First-principles data

HISS predicts that gallium substituting for aluminum near the interface of amorphous Al2O3 on amorphous In3GaZn2O8 (distance to interface 1 = 0.5 Å, in a-Al2O3, O coordination number 4) (remark: one site in one model; shallow levels aren't counted) has a stable defect charge from VBM to CBM of amorphous In3GaZn2O8 of 0.00 e.
hybrid DFT (HSE06) gives tin substituting for indium near the interface of amorphous HfO2 on amorphous In3GaZn2O8 (distance to interface 2 = 0.9 Å, in a-In3GaZn2O8, O coordination number 6) (remark: one site in one model; shallow levels aren't counted) a stable defect charge from VBM to CBM of amorphous In3GaZn2O8 of 1 e.